[DFT (PBE)] Pb2ZrTiO6 (lead zirconate titanate 50/50) (P4mm, #99): volume = 14.3 Å³ per atom